Calculated properties

We ran r2SCAN on Zr₇Pd₁₆Ga₈Pb (space group #225) and found that its atomic volume is 16.7 Å³/atom. We ran r2SCAN+U on CaLaMnNbO₆ (space group #7) and found that its magnetization M is 0.00 μB per atom.